Simulation summary

Crystal, Symmetry, Case, Functional, Result
Sc2TaZn6, P6/mmm, -, optB88-vdW, density of states within about 0.2 eV of the Fermi level 0.589 states/eV per atom
GeSi6C, P3m1, +0.5% biaxial strain in the (0001) plane, r2SCAN, "density of states within about 0.2 eV of the Fermi level 0.062 states/eV per atom; energy relative to the unstrained cell 0.624 meV/atom; mean in-plane stress, positive in tension 1.132 GPa"
LaRuRh, Imma, -, PBEsol, density of states within about 0.2 eV of the Fermi level 0.789 states/eV per atom; shear modulus (Hill average) 46.54 GPa; Young's modulus (Hill average) 126.9 GPa; Poisson's ratio (Hill average) 0.363; longitudinal speed of sound in a polycrystal 4.575 km/s; transverse speed of sound in a polycrystal 2.119 km/s
BaSrIn2, P4/mmm, -, PBEsol+D3(BJ), density of states within about 0.2 eV of the Fermi level 0.568 states/eV per atom; mean Fermi velocity 5.736 10⁵ m/s